Crystal; Space group; Theory; E_above_hull [meV/atom]
Tb2Mg; I4/mmm; r2SCAN; 11